First-principles data

[HISS] D022 NbPd3 (space group I4/mmm), Ti substituting for Pd (site 2 of 2), 1 in 27: electronic density of states near the Fermi level (within about 0.4 eV) = 0.466 states/eV per atom
[PET-OMAD-S (machine-learned potential)] In5N2PAs2 (space group No. 160) (remark: without LO-TO splitting): highest-frequency Γ mode without LO–TO splitting = 514 cm⁻¹